Computed values

PBEsol gives the point defect Cr_{Fe} (next to 8 Fe and 4 Ni) in Fe6 Mn1 Ni1 Pt2 in P4mm (8.33% Cr) (remark: doubtful) a density of states within about 0.4 eV of the Fermi level of 1.114 states/eV per atom, a spin polarisation near the Fermi level of -18.28 %, a net spin moment of the cell of 20.39 μB and a largest spin moment on one atom of 2.779 μB. PET-MAD-S 1.6 (machine-learned potential) predicts that the point defect Si_{Al} (5-fold site) in Al2 Ca1 Zn2 in Cmme (1 in 12) has a substitution energy of -0.31 eV. HSE06 predicts that a Ga1 Se2 Y3(010) slab in Immm (11.5 Å film) has a calculated band gap of 0.00 eV. r²SCAN gives the neutral point defect V_{La} in La1 Pt2 Zn2 in P4/mmm (30-atom cell, from the pure elements) a formation energy of 4.41 eV. HSE06 predicts that a Co1 In1 Ni2 Sb1(11-20) slab in P-6m2 (8.2 Å film) (remark: doubtful: it includes the strain energy of another functional's geometry) has a surface energy of 0.35 J/m². RS-DDH predicts that a neutral Cl vacancy in Cs2LuAgCl6 in Fm-3m (40-atom cell) has a calculated gap between filled and empty levels of 2.724 eV, a net spin moment of the cell of 1 μB and a largest spin moment on one atom of 0.347 μB. r²SCAN predicts that the neutral point defect V_{Hf} in Hf1 N4 Nb2 Zr1 in P3m1 (32-atom cell) has a density of states within about 0.4 eV of the Fermi level of 0.303 states/eV per atom. r²SCAN gives Bi1 Hf1 Ti1 in Pnma a lattice constant a of 7.288 Å, a lattice constant b of 3.854 Å, a lattice constant c of 9.133 Å, a density of 11.27 g/cm³, a mean distance to the nearest neighbour of 2.873 Å and a shortest distance between two atoms of 2.818 Å. r²SCAN predicts that Ba6 N6 O1 Os2 in R-3 has a density of states within about 0.4 eV of the Fermi level of 0.329 states/eV per atom, a spin polarisation near the Fermi level of 64.58 % and a largest spin moment on one atom of 0.459 μB. HLE17 gives Cd1 Se1 Te7 Zn7 in P1 a calculated widest gap near the Fermi level of 1.603 eV and a calculated gap between filled and empty levels of 1.603 eV. EAM (force field) gives a Cu3 Ni3 Ti2(10-10) slab in R32 (7.8 Å film) a surface energy of 1.53 J/m². SOGGA gives the neutral point defect V_{W} (next to 2 Ti and 12 W) in Ti3 W5 in C2/m (24-atom cell, Ti-rich) (remark: doubtful: it includes the strain energy of another functional's geometry) a formation energy of 4.78 eV.